MgO in Fm-3m, N on O's site next to a vacancy of O, charge +2, spin 1/2, about C2 symmetry, nucleus: O with 6 Mg at 2.06 to 2.18 Å, 2.89 Å from the atom with the most spin, mean of 2 alike
functional: PBEsol on HSE06 geometries
a<sub>iso</sub>(¹⁷O): -2.69 MHz
electron–nuclear dipolar coupling constant T for ¹⁷O (A∥ = A<sub>iso</sub> + 2T): -6.13 MHz
e²qQ/h for ¹⁷O: -0.64 MHz
net spin within the atom's Voronoi cell: 0.036 electrons